* bare Si(100), with buckled dimers (p(2×2)), O atom (bonded to C; one of 2 alike) of intact adsorbed CoCp(CO)2, coverage 0.85 per nm²: r2SCAN ΔSCF on r2SCAN+rVV10 geometries (remark: its lab check passed, but had no case like this; partly dissociated, with a bond stretched by over 18%; less sure, as electrons probably drifted into a level that the hole pulls down) core-level O 1s binding energy (from the vacuum level of the adsorbate-free surface, calibrated to one measured line) 538.49 eV
* (101)-oriented α-cristobalite SiO2 with a single-silanol surface concentration of 4.9 × 10¹⁴ cm⁻², O atom (in C4H9AlO; bonded to C and Al; accepting an H bond from O) of the adsorbed product of the step O-AlMe(OiPr)* + H → O-AlMe(OCMe2)* + H2 (earlier: AlMe2(OiPr) monomer binds at O-H and loses Me as CH4), surface coverage 0.61 nm⁻²: PBEsol ΔSCF on r2SCAN+rVV10 geometries (remark: its lab check passed, but had no case like this; the product may have lower forms) core-level O 1s binding energy (from the vacuum level of the adsorbate-free surface, calibrated to one measured line) 537.19 eV, core-level O 1s binding-energy shift (relative to the substrate's own line) -0.75 eV
* hydroxylated monoclinic HfO2(-111), with 2.3 terminal OH and 2.3 bridging OH per nm², surface O atom (bonded to 3 Hf, and to Mg of the adsorbate; 1.2 Å below the adsorbate-free surface's top heavy atom) beside intact adsorbed MgCp2, coverage 0.76 per nm²: PBEsol ΔSCF on r2SCAN+rVV10 geometries (remark: its lab check passed, but had no case like this; partly dissociated, with a bond stretched by over 18%) core-level O 1s binding energy (from the vacuum level of the adsorbate-free surface, calibrated to one measured line) 535.10 eV, core-level O 1s binding-energy shift (relative to the substrate's own line) -0.25 eV
* TiN(100) (clean surface), O atom (bonded to C, and to Ti of the surface) of intact adsorbed HCOOH, surface coverage 0.86 nm⁻²: r2SCAN ΔSCF on r2SCAN+rVV10 geometries (remark: its lab check passed, but had no case like this; at best metastable, as a reacted form is lower) core-level O 1s binding energy (from the Fermi level, calibrated to one measured line) 532.66 eV
* InGaZnO4 (amorphous, bare surface), O atom (bonded to C) of intact adsorbed CO, surface coverage 0.86 nm⁻²: HSE06 ΔSCF on r2SCAN+rVV10 geometries (remark: its lab check passed, but had no case like this; one small patch, and a learned potential made the glass; a bond of the surface opens) core-level O 1s binding energy (from the vacuum level of the adsorbate-free surface, calibrated to one measured line) 536.52 eV, core-level O 1s binding-energy shift (relative to the substrate's own line) 0.47 eV
* bare Ir(111), O atom (in O3Ru; bonded to Ru, and to Ir of the surface; one of 2 alike) of reacted RuO4 (split into O3Ru (on Ir) and O (on Ir)), coverage 0.98 per nm²: PBEsol ΔSCF on r2SCAN+rVV10 geometries (remark: its lab check passed, but had no case like this; other products may be lower) core-level O 1s binding energy (from the Fermi level, calibrated to one measured line) 530.00 eV
* surface-hydroxylated m-ZrO2(-111) (4.5 OH_br/nm²), surface O atom (bonded to 2 H and Zr; donating an H bond to S; 0.5 Å above the adsorbate-free surface's top heavy atom) beside reacted BuSH (split into C4H9S (on Zr) and H (on O)), surface coverage 0.75 nm⁻²: HSE06 ΔSCF on r2SCAN+rVV10 geometries (remark: its lab check passed, but had no case like this; other products may be lower) core-level O 1s binding energy (from the vacuum level of the adsorbate-free surface, calibrated to one measured line) 537.91 eV, core-level O 1s binding-energy shift (relative to the substrate's own line) 3.28 eV
* pristine (0001) facet of α-phase Al2O3, surface O atom (bonded to 5 Al; 2.2 Å below the adsorbate-free surface's top heavy atom; one of 2 alike) beside intact adsorbed AlEt3, surface coverage 0.73 nm⁻²: HSE06 ΔSCF on r2SCAN+rVV10 geometries (remark: its lab check passed, but had no case like this; at best metastable, as a reacted form is lower) core-level O 1s binding energy (from the vacuum level of the adsorbate-free surface, calibrated to one measured line) 535.64 eV, core-level O 1s binding-energy shift (relative to the substrate's own line) 0.40 eV
* Ru(0001)-p(2×2)-O (θ = 1/4, hcp sites), O atom (bonded to 3 Ru of the surface; one of 2 alike) of reacted RuO4 (split into O2Ru (on Ru) and 2 × O (on Ru)), surface coverage 0.99 nm⁻²: PBEsol ΔSCF on r2SCAN+rVV10 geometries (remark: its lab check passed, but had no case like this; other products may be lower) core-level O 1s binding energy (from the Fermi level, calibrated to one measured line) 530.33 eV
* monoclinic HfO2(010) slab contacted on both sides by TiN(001), with a surplus of 3.7 O atoms nm⁻², O atom (bonded to 1 Al at 1.84 Å and 2 Hf at 2.04 to 2.22 Å; bonded to the added Al; 2.0 Å into the monoclinic HfO2(010) from the electrode's outer plane) at Al on Ti's site (in the electrode's outer plane) in a stack: PBEsol ΔSCF on r2SCAN geometries (remark: atoms' shifts narrowly missed their lab check; one small model of the interface; the oxide's binding energies are probably too high) core-level O 1s binding energy (from the Fermi level, calibrated to one measured line) 530.69 eV
* clean W(110) surface, O atom (in C5O5W; bonded to C; one of 3 alike) of reacted W(CO)6 (split into C5O5W (on W) and CO (on W)), surface coverage 0.88 nm⁻²: r2SCAN ΔSCF on r2SCAN+rVV10 geometries (remark: its lab check passed, but had no case like this; other products may be lower; a charge-transfer final state, so the main line may lie higher) core-level O 1s binding energy (from the Fermi level, calibrated to one measured line) 532.57 eV
* bare GaN(10-10), O atom (in Cl2MoO2; bonded to Mo, and to Ga of the surface) of reacted MoO2Cl2 (split into ClMoO2 (on Ga and N) and Cl (on Ga)), coverage 1.01 per nm²: HSE06 ΔSCF on r2SCAN+rVV10 geometries (remark: its lab check passed, but had no case like this; other products may be lower; less sure, as electrons probably drifted into a level that the hole pulls down) core-level O 1s binding energy (from the vacuum level of the adsorbate-free surface, calibrated to one measured line) 536.20 eV
* hydroxylated hexagonal La2O3(0001), with 10.0 OH per nm², surface O atom (bonded to H and 2 La, and to Hf of the adsorbate; level with the adsorbate-free surface's top heavy atom) beside the adsorbed product of the step O-H* + O-Hf(NEtMe)3* → (O)2Hf(NEtMe)2* + HNEtMe (earlier: Hf(NEtMe)4 binds at O-H and loses NEtMe as HNEtMe), coverage 0.83 per nm²: HSE06 ΔSCF on r2SCAN+rVV10 geometries (remark: its lab check passed, but had no case like this; one of several forms of this termination; the surface is metastable, as it has a lower form; the product may have lower forms; a little less sure, as it converged slowly) core-level O 1s binding energy (from the vacuum level of the adsorbate-free surface, calibrated to one measured line) 534.88 eV
* NH2/NH-terminated β-Si3N4(0001) with 6.0 NH2 nm⁻² and 6.0 NH nm⁻², O atom (in C6H15O3Si; bonded to C and Si; accepting an H bond from N; one of 3 alike) of the adsorbed product of the step N-H* + Si(OEt)4 → N-Si(OEt)3* + EtOH, surface coverage 0.67 nm⁻²: r2SCAN ΔSCF on r2SCAN+rVV10 geometries (remark: its lab check passed, but had no case like this; the product may have lower forms) core-level O 1s binding energy (from the vacuum level of the adsorbate-free surface, calibrated to one measured line) 536.35 eV
* (0001) surface of 4H-SiC with every top-layer Si atom terminated by a single OH, surface O atom (bonded to Si; accepting 2 H bonds from O; level with the adsorbate-free surface's top heavy atom) beside reacted 1,3-dimethylimidazol-2-ylidene (turned into C5H9N2 (with H from the slab, with no bond to the surface)), surface coverage 1.02 nm⁻²: r2SCAN ΔSCF on r2SCAN+rVV10 geometries (remark: an idealized termination; other products may be lower) core-level O 1s binding energy (from the vacuum level of the adsorbate-free surface, calibrated to one measured line) 534.01 eV
* H-terminated Si0.5Ge0.5(100)-(2×1) (one H per dimer atom), O atom (in C4H9O; bonded to C, and to Si of the surface) of reacted butanal (turned into C4H9O (with H from the slab, on Si)), surface coverage 0.82 nm⁻²: r2SCAN ΔSCF on r2SCAN+rVV10 geometries (remark: one random arrangement of the alloy; other products may be lower) core-level O 1s binding energy (from the vacuum level of the adsorbate-free surface, calibrated to one measured line) 536.21 eV
* Mo(110), with half a layer of O in threefold hollows (2×1), surface O atom (bonded to 3 Mo, and to Ta of the adsorbate; 0.3 Å above the adsorbate-free surface's top heavy atom) beside intact adsorbed TaCl5, coverage 0.89 per nm²: r2SCAN ΔSCF on r2SCAN+rVV10 geometries (remark: its lab check passed, but had no case like this; at best metastable, as a reacted form is lower) core-level O 1s binding energy (from the Fermi level, calibrated to one measured line) 531.34 eV
* orthorhombic Hf0.5Zr0.5O2 MIM structure with W(001) electrodes, O atom (bonded to 2 Hf at 2.03 to 2.29 Å and 1 Zr at 2.07 Å; 4.4 Å into the orthorhombic Hf0.5Zr0.5O2 from the electrode's outer plane that the polarization points away from) in a stack: PBEsol ΔSCF on r2SCAN geometries (remark: atoms' shifts narrowly missed their lab check; one small model of the interface; the oxide's binding energies are probably too high) core-level O 1s binding energy (from the Fermi level, calibrated to one measured line) 530.91 eV
* NiAl(110) (clean surface), O atom (bonded to 2 H, and to Al of the surface) of intact adsorbed H2O, surface coverage 1.08 nm⁻²: RPBE ΔSCF on r2SCAN+rVV10 geometries (remark: its lab check passed, but had no case like this) core-level O 1s binding energy (from the Fermi level, calibrated to one measured line) 534.09 eV